{"compound": "monoclinic HfO2", "space_group": "P2_1/c, #14", "system": "P_Hf center, in its lowest form at each charge", "method": "HSE06 hybrid DFT", "remark": "not checked against measurements", "formation energy relative to the unstrained crystal at -1.5% hydrostatic volume strain, charge -1, Fermi energy at the valence band edge [meV]": 125, "formation energy relative to the unstrained crystal at +1.5% hydrostatic volume strain, charge -1, Fermi energy at the valence band edge [meV]": -102, "change in defect formation energy at -2% biaxial strain in the (001) plane for charge state -1, with the Fermi level at the VBM [meV]": 123, "change in defect formation energy at +2% biaxial strain in the (001) plane for charge state -1, with the Fermi level at the VBM [meV]": -192, "ΔEf (q = -1, EF = E_VBM) at -1% strain under uniaxial stress along [100] [meV]": 108, "ΔEf (q = -1, EF = E_VBM) at +1% strain under uniaxial stress along [100] [meV]": -109}
{"compound": "3C-SiC", "space_group": "F-43m, #216", "system": "Ir_Si center, in its lowest form at each charge", "method": "HSE06 hybrid DFT", "remark": "not checked against measurements", "formation energy relative to the unstrained crystal at -1.5% hydrostatic volume strain, defect charge 0 [meV]": 129, "formation energy relative to the unstrained crystal at +1.5% hydrostatic volume strain, defect charge 0 [meV]": -123, "ΔEf at -2% biaxial strain in the (001) plane, lowest-energy defect orientation, q = 0 [meV]": 107, "ΔEf at +2% biaxial strain in the (001) plane, lowest-energy defect orientation, q = 0 [meV]": -276, "formation energy at -1% strain under [110] uniaxial stress relative to the unstrained crystal, charge state 0, energetically most favourable orientation [meV]": 28, "formation energy at +1% strain under [110] uniaxial stress relative to the unstrained crystal, charge state 0, energetically most favourable orientation [meV]": -84}
{"compound": "zincblende GaAs", "space_group": "F-43m, #216", "system": "Ru_i center, in its lowest form at each charge", "method": "HSE06 hybrid DFT", "formation energy relative to the unstrained crystal at -1.5% hydrostatic volume strain, charge +2, Fermi energy at the valence band edge [meV]": 44, "formation energy relative to the unstrained crystal at +1.5% hydrostatic volume strain, charge +2, Fermi energy at the valence band edge [meV]": -39, "formation energy relative to the unstrained crystal at -2% biaxial strain in the (001) plane, most stable orientation, defect charge +2, Fermi energy at the valence band edge [meV]": 230, "formation energy relative to the unstrained crystal at +2% biaxial strain in the (001) plane, most stable orientation, defect charge +2, Fermi energy at the valence band edge [meV]": 216, "formation enthalpy change of the defect in charge state +2 with uniaxial loading along [110] to -1% strain, preferred orientation, Fermi energy at the valence-band edge [meV]": 134, "formation enthalpy change of the defect in charge state +2 with uniaxial loading along [110] to +1% strain, preferred orientation, Fermi energy at the valence-band edge [meV]": 52}
{"compound": "B20 CoSi", "space_group": "P213", "system": "vanadium (V, which isn't a vacancy) on Co's site", "method": "GGA-PBEsol", "remark": "not checked against measurements", "ΔE^f (hydrostatic, ΔV/V0 = -1.5%) [meV]": 142, "ΔE^f (hydrostatic, ΔV/V0 = +1.5%) [meV]": -138, "change in defect formation energy at -2% biaxial strain in the (001) plane [meV]": 238, "change in defect formation energy at +2% biaxial strain in the (001) plane [meV]": -214, "ΔE^f (σ ∥ [100], ε = -1%) [meV]": 42, "ΔE^f (σ ∥ [100], ε = +1%) [meV]": -40}
{"compound": "hcp Co", "space_group": "P63/mmc", "system": "Cr on Co's site", "method": "RPBE", "remark": "this method missed its lab check", "ΔE^f (hydrostatic, ΔV/V0 = -1.5%) [meV]": 6, "ΔE^f (hydrostatic, ΔV/V0 = +1.5%) [meV]": -9, "change in defect formation energy at -2% biaxial strain in the (001) plane [meV]": 50, "change in defect formation energy at +2% biaxial strain in the (001) plane [meV]": -66, "ΔE^f (σ ∥ [100], ε = -1%) [meV]": 9, "ΔE^f (σ ∥ [100], ε = +1%) [meV]": -7}
{"compound": "cubic In2O3", "system": "Au_In center, in its lowest form at each charge", "method": "HSE06 hybrid DFT", "remark": "not checked against measurements", "formation energy relative to the unstrained crystal at -1.5% hydrostatic volume strain, defect charge 0 [meV]": 41, "formation energy relative to the unstrained crystal at +1.5% hydrostatic volume strain, defect charge 0 [meV]": -42, "ΔEf at -2% biaxial strain in the (001) plane, lowest-energy defect orientation, q = 0 [meV]": -1, "ΔEf at +2% biaxial strain in the (001) plane, lowest-energy defect orientation, q = 0 [meV]": -142, "formation energy at -1% strain under [110] uniaxial stress relative to the unstrained crystal, charge state 0, energetically most favourable orientation [meV]": -65, "formation energy at +1% strain under [110] uniaxial stress relative to the unstrained crystal, charge state 0, energetically most favourable orientation [meV]": -70}
{"compound": "hexagonal La2O3", "space_group": "P-3m1", "system": "Al on La's site next to a vacancy of O, in its lowest form at each charge", "method": "HSE06 hybrid DFT", "remark": "not checked against measurements", "formation energy relative to the unstrained crystal at -1.5% hydrostatic volume strain, charge +2, Fermi energy at the valence band edge [meV]": -26, "formation energy relative to the unstrained crystal at +1.5% hydrostatic volume strain, charge +2, Fermi energy at the valence band edge [meV]": 0, "change in defect formation energy at -2% biaxial strain in the (001) plane for charge state +2, with the Fermi level at the VBM [meV]": -446, "formation enthalpy change of the defect in charge state +2 with uniaxial loading along [100] to -1% strain, preferred orientation, Fermi energy at the valence-band edge [meV]": -4, "formation enthalpy change of the defect in charge state +2 with uniaxial loading along [100] to +1% strain, preferred orientation, Fermi energy at the valence-band edge [meV]": 6}
{"compound": "beta-Ga2O3", "space_group": "C2/m", "system": "In on Ga's site next to a vacancy of Ga, in its lowest form at each charge", "method": "HSE06 hybrid DFT", "remark": "the supercell may bias an open shell's anisotropy; not checked against measurements", "formation energy relative to the unstrained crystal at -1.5% hydrostatic volume strain, charge -1, Fermi energy at the valence band edge [meV]": 98, "formation energy relative to the unstrained crystal at +1.5% hydrostatic volume strain, charge -1, Fermi energy at the valence band edge [meV]": -111, "change in defect formation energy at -2% biaxial strain in the (001) plane for charge state -1, with the Fermi level at the VBM [meV]": 4, "change in defect formation energy at +2% biaxial strain in the (001) plane for charge state -1, with the Fermi level at the VBM [meV]": -116, "ΔEf (q = -1, EF = E_VBM) at -1% strain under uniaxial stress along [100] [meV]": 33, "ΔEf (q = -1, EF = E_VBM) at +1% strain under uniaxial stress along [100] [meV]": -32}
{"compound": "monoclinic ZrO2", "system": "S_O center, in its lowest form at each charge", "method": "HSE06 hybrid DFT", "remark": "not checked against measurements", "formation energy relative to the unstrained crystal at -1.5% hydrostatic volume strain, defect charge 0 [meV]": 54, "formation energy relative to the unstrained crystal at +1.5% hydrostatic volume strain, defect charge 0 [meV]": -86, "change in defect formation energy at -2% biaxial strain in the (001) plane for charge state 0 [meV]": 628, "change in defect formation energy at +2% biaxial strain in the (001) plane for charge state 0 [meV]": -530, "formation energy change ΔE_form of the defect in charge state 0 (uniaxial stress ∥ [100], -1% strain) [meV]": -4, "formation energy change ΔE_form of the defect in charge state 0 (uniaxial stress ∥ [100], +1% strain) [meV]": -7}
{"compound": "α-Ti", "space_group": "P6_3/mmc, #194", "system": "Sc_Ti center", "method": "GGA-PBEsol", "remark": "this method missed its lab check", "ΔE^f (hydrostatic, ΔV/V0 = -1.5%) [meV]": 57, "ΔE^f (hydrostatic, ΔV/V0 = +1.5%) [meV]": -57, "change in defect formation energy at -2% biaxial strain in the (001) plane [meV]": 114, "change in defect formation energy at +2% biaxial strain in the (001) plane [meV]": -118, "ΔE^f (σ ∥ [100], ε = -1%) [meV]": 19, "ΔE^f (σ ∥ [100], ε = +1%) [meV]": -14}
{"compound": "β-Si3N4", "space_group": "P6_3/m, #176", "system": "C_N-O_i associate, in its lowest form at each charge", "method": "HSE06 hybrid DFT", "remark": "not checked against measurements", "formation energy relative to the unstrained crystal at -1.5% hydrostatic volume strain, charge +1, Fermi energy at the valence band edge [meV]": 310, "formation energy relative to the unstrained crystal at +1.5% hydrostatic volume strain, charge +1, Fermi energy at the valence band edge [meV]": -309, "change in defect formation energy at -2% biaxial strain in the (001) plane for charge state +1, with the Fermi level at the VBM [meV]": 945, "change in defect formation energy at +2% biaxial strain in the (001) plane for charge state +1, with the Fermi level at the VBM [meV]": -1014, "formation enthalpy change of the defect in charge state +1 with uniaxial loading along [100] to -1% strain, preferred orientation, Fermi energy at the valence-band edge [meV]": 103, "formation enthalpy change of the defect in charge state +1 with uniaxial loading along [100] to +1% strain, preferred orientation, Fermi energy at the valence-band edge [meV]": -182}
{"compound": "corundum (Al2O3)", "system": "Hg_Al center, in its lowest form at each charge", "method": "HSE06 hybrid DFT", "remark": "the supercell may bias an open shell's anisotropy; not checked against measurements", "formation energy relative to the unstrained crystal at -1.5% hydrostatic volume strain, defect charge 0 [meV]": 311, "formation energy relative to the unstrained crystal at +1.5% hydrostatic volume strain, defect charge 0 [meV]": -303, "change in defect formation energy at -2% biaxial strain in the (001) plane for charge state 0 [meV]": 730, "change in defect formation energy at +2% biaxial strain in the (001) plane for charge state 0 [meV]": -704, "formation energy at -1% strain under [100] uniaxial stress relative to the unstrained crystal, charge state 0, energetically most favourable orientation [meV]": 97, "formation energy at +1% strain under [100] uniaxial stress relative to the unstrained crystal, charge state 0, energetically most favourable orientation [meV]": -157}
{"compound": "MnP-type NiSi", "space_group": "Pnma", "system": "Sn on Si's site", "method": "GGA-PBEsol", "remark": "not checked against measurements", "ΔE^f (hydrostatic, ΔV/V0 = -1.5%) [meV]": 163, "ΔE^f (hydrostatic, ΔV/V0 = +1.5%) [meV]": -158, "change in defect formation energy at -2% biaxial strain in the (001) plane [meV]": 248, "change in defect formation energy at +2% biaxial strain in the (001) plane [meV]": -247, "ΔE^f (σ ∥ [100], ε = -1%) [meV]": 42, "ΔE^f (σ ∥ [100], ε = +1%) [meV]": -44}
{"compound": "C54 TiSi2", "space_group": "Fddd, #70", "system": "Cr_Ti center", "method": "GGA-PBEsol", "remark": "not checked against measurements", "ΔE^f (hydrostatic, ΔV/V0 = -1.5%) [meV]": -103, "ΔE^f (hydrostatic, ΔV/V0 = +1.5%) [meV]": 100, "change in defect formation energy at -2% biaxial strain in the (001) plane [meV]": -250, "change in defect formation energy at +2% biaxial strain in the (001) plane [meV]": 197, "ΔE^f (σ ∥ [100], ε = -1%) [meV]": -52, "ΔE^f (σ ∥ [100], ε = +1%) [meV]": 47}
{"compound": "monoclinic ZnGaInO4", "space_group": "P2/m, #10", "system": "Hf_In-O_i associate, with its cations ordered, in its lowest form at each charge", "method": "HSE06 hybrid DFT", "remark": "not checked against measurements", "formation energy relative to the unstrained crystal at -1.5% hydrostatic volume strain, charge +1, Fermi energy at the valence band edge [meV]": 170, "formation energy relative to the unstrained crystal at +1.5% hydrostatic volume strain, charge +1, Fermi energy at the valence band edge [meV]": -164, "change in defect formation energy at -2% biaxial strain in the (001) plane for charge state +1, with the Fermi level at the VBM [meV]": 34, "change in defect formation energy at +2% biaxial strain in the (001) plane for charge state +1, with the Fermi level at the VBM [meV]": 13, "ΔEf (q = +1, EF = E_VBM) at -1% strain under uniaxial stress along [100] [meV]": 45, "ΔEf (q = +1, EF = E_VBM) at +1% strain under uniaxial stress along [100] [meV]": -43}
{"compound": "CaF2-type CoSi2", "system": "Cu_Co center", "method": "GGA-PBEsol", "remark": "not checked against measurements", "ΔE^f (hydrostatic, ΔV/V0 = -1.5%) [meV]": 59, "ΔE^f (hydrostatic, ΔV/V0 = +1.5%) [meV]": -59, "change in defect formation energy at -2% biaxial strain in the (001) plane [meV]": 73, "change in defect formation energy at +2% biaxial strain in the (001) plane [meV]": -60, "ΔE^f (σ ∥ [100], ε = -1%) [meV]": 10, "ΔE^f (σ ∥ [100], ε = +1%) [meV]": -8}